Computed values

| compound | case | theory | remark | stable charge with the Fermi level at the VBM of amorphous InGaZnO4 [e] | stable charge with the Fermi level at the CBM of amorphous InGaZnO4 [e] |
|---|---|---|---|---|---|
| O vacancy with added NH near the interface of amorphous SiO2 on amorphous InGaZnO4 | 1.3 Å into the amorphous InGaZnO4 from interface 1 | r2SCAN | one site in one model; shallow levels aren't counted; the passivant doesn't stay bonded at the defect; includes a wider rearrangement of the stack | 3 | 0.00 |
| near-interfacial V_O defect with one S atom added, a-Al2O3 on a-InGaZnO4 | 0.6 Å into the amorphous Al2O3 from interface 1 | TASK | one site in one model; shallow levels aren't counted; includes a wider rearrangement of the stack; its depth differs with its charge | 4 | 0.00 |